Computed values

Hf₂Ti₃CN₄ (R3m), neutral Ti-on-Hf antisite (next to 3 C and 3 N), 40 atoms per supercell, pure elements as reference
functional: PET-OMat-S (machine-learned potential)
formation energy: 0.12 eV

In₂AlN₂P (Cm), neutral vacant Al site (next to 1 N), 36 atoms per supercell, pure elements as reference
functional: PET-OMat-S (machine-learned potential)
formation energy: 5.22 eV

B₃P₂Sb (P3m1), neutral Sb self-interstitial, 24 atoms per supercell, pure elements as reference
functional: PBE+D3(BJ)
remark: doubtful: it includes the strain energy of another functional's geometry
formation energy: 7.08 eV

TlBiF4 (P21), neutral Tl-on-Bi antisite, 24-atom cell, from the pure elements
functional: PBE
formation energy: 2.46 eV